DFT results

| Compound | Space group | System | Method | Result |
|---|---|---|---|---|
| Ga1 O3 Y1 | Pcca, No. 54 | - | N12-SX | calculated lowest direct bandgap 5.561 eV |
| Al1 B2 P3 | P3m1, No. 156 | -0.75% uniaxial deformation along [0001] | DFT (r2SCAN) | volume per atom 14.3 Å³ per atom |